DFT results

fcc ruthenium was studied in PBEsol, where its C44 equals 275.9 GPa, its Poisson's ratio ν_H in the Hill approximation equals 0.248, its longitudinal acoustic velocity (polycrystalline average) equals 7.043 km/s, its speed of sound (shear waves, polycrystal) equals 4.074 km/s and its elastic Debye temperature θ_D equals 567.3 K. Measurements on Ru (P63/mmc) find a longitudinal speed of sound of 6.534 km/s (298 K). Measurements on Ru (hcp, P63/mmc) find a Poisson's ratio of 0.25 and a transverse speed of sound of 3740 m/s. Measurements on Ru (hexagonal, P63/mmc) find a Debye temperature of 600 K. Co6In2SbSn [P-6m2] was studied in PET-OMat-S (machine-learned potential), where its C44 equals 42.74 GPa, its Poisson's ratio ν_H in the Hill approximation equals 0.341, its longitudinal acoustic velocity (polycrystalline average) equals 4.522 km/s, its speed of sound (shear waves, polycrystal) equals 2.221 km/s and its elastic Debye temperature θ_D equals 296.2 K. Within r²SCAN, Ca2ZnSi [Fm-3m] is found to have a C44 of 41.76 GPa, a Poisson's ratio ν_H in the Hill approximation of 0.195, a longitudinal acoustic velocity (polycrystalline average) of 5.429 km/s, a speed of sound (shear waves, polycrystal) of 3.343 km/s and an elastic Debye temperature θ_D of 383.3 K. Within PET-OMat-S (machine-learned potential), Ni9Si2Zn [P4/mmm] is found to have a C44 of 121.9 GPa, a Poisson's ratio ν_H in the Hill approximation of 0.310, a longitudinal acoustic velocity (polycrystalline average) of 6.248 km/s, a speed of sound (shear waves, polycrystal) of 3.281 km/s and an elastic Debye temperature θ_D of 492.4 K. Within MACE-MPA-0 (machine-learned potential), BiO6Y3 [R-3] is found to have a C44 of 51.45 GPa, a Poisson's ratio ν_H in the Hill approximation of 0.321, a longitudinal acoustic velocity (polycrystalline average) of 5.682 km/s, a speed of sound (shear waves, polycrystal) of 2.919 km/s and an elastic Debye temperature θ_D of 386.1 K. GaIn4PSb4 [R3m] was studied in PET-OMat-S (machine-learned potential), where its C44 equals 17.34 GPa, its Poisson's ratio ν_H in the Hill approximation equals 0.296, its Vickers hardness (empirical model) equals 2.806 GPa, its longitudinal acoustic velocity (polycrystalline average) equals 3.511 km/s, its speed of sound (shear waves, polycrystal) equals 1.890 km/s and its elastic Debye temperature θ_D equals 195.0 K. Co7Mn [P-6m2] was studied in MACE-MPA-0 (machine-learned potential), where its C44 equals 70.01 GPa, its Poisson's ratio ν_H in the Hill approximation equals 0.276, its longitudinal acoustic velocity (polycrystalline average) equals 5.507 km/s, its speed of sound (shear waves, polycrystal) equals 3.062 km/s and its elastic Debye temperature θ_D equals 456.8 K. Within r²SCAN, Hg6S5Te [P31m] is found to have a C44 of 11.80 GPa, a Poisson's ratio ν_H in the Hill approximation of 0.380, a longitudinal acoustic velocity (polycrystalline average) of 3.115 km/s, a speed of sound (shear waves, polycrystal) of 1.371 km/s and an elastic Debye temperature θ_D of 152.4 K. ordered Hf0.5Ti1.5N [P4mm] was studied in PET-OMat-S (machine-learned potential), where its C44 equals 116.8 GPa, its Poisson's ratio ν_H in the Hill approximation equals 0.239, its longitudinal acoustic velocity (polycrystalline average) equals 6.563 km/s, its speed of sound (shear waves, polycrystal) equals 3.842 km/s and its elastic Debye temperature θ_D equals 536.8 K. Hg2MgTe4Zn [R3m] was studied in PBEsol, where its C44 equals 12.17 GPa, its Poisson's ratio ν_H in the Hill approximation equals 0.344, its longitudinal acoustic velocity (polycrystalline average) equals 3.090 km/s, its speed of sound (shear waves, polycrystal) equals 1.506 km/s and its elastic Debye temperature θ_D equals 157.7 K. Within SevenNet-0 (machine-learned potential), Hg3S2Te2Zn [P3m1] (lattice fixed to that of Cd3ZnS2Te2) is found to have a C44 of 4.71 GPa, a Poisson's ratio ν_H in the Hill approximation of 0.426, a longitudinal acoustic velocity (polycrystalline average) of 2.760 km/s, a speed of sound (shear waves, polycrystal) of 0.991 km/s and an elastic Debye temperature θ_D of 108.5 K. AlCrLa2O6 [P4/mmm] was studied in HSE06 (remark: not the ground state), where its C44 equals 130.6 GPa, its highest spin magnetic moment among all atomic sites equals 2.488 Bohr magnetons, its Poisson's ratio ν_H in the Hill approximation equals 0.236, its longitudinal acoustic velocity (polycrystalline average) equals 7.592 km/s, its speed of sound (shear waves, polycrystal) equals 4.464 km/s and its elastic Debye temperature θ_D equals 659.2 K. Within PBEsol, Ba2CdO6Ru [Fm-3m] is found to have a C44 of 44.68 GPa, a highest spin magnetic moment among all atomic sites of 1.052 Bohr magnetons, a Poisson's ratio ν_H in the Hill approximation of 0.326, a longitudinal acoustic velocity (polycrystalline average) of 5.383 km/s, a speed of sound (shear waves, polycrystal) of 2.733 km/s and an elastic Debye temperature θ_D of 378.0 K. Within PET-OMat-S (machine-learned potential), I6KMnSnTl [R3] is found to have a C44 of 6.23 GPa, a Poisson's ratio ν_H in the Hill approximation of 0.357, a longitudinal acoustic velocity (polycrystalline average) of 2.287 km/s, a speed of sound (shear waves, polycrystal) of 1.078 km/s and an elastic Debye temperature θ_D of 104.0 K. Within PET-OMat-S (machine-learned potential), CGaMoRe [P-3m1] is found to have a C44 of 91.36 GPa, a Poisson's ratio ν_H in the Hill approximation of 0.343, a longitudinal acoustic velocity (polycrystalline average) of 4.853 km/s, a speed of sound (shear waves, polycrystal) of 2.370 km/s and an elastic Debye temperature θ_D of 335.7 K. Within PET-OMat-S (machine-learned potential), SSb [P6_3/mmc] is found to have a C44 of 21.21 GPa, a Poisson's ratio ν_H in the Hill approximation of 0.353, a longitudinal acoustic velocity (polycrystalline average) of 4.128 km/s, a speed of sound (shear waves, polycrystal) of 1.970 km/s and an elastic Debye temperature θ_D of 232.2 K.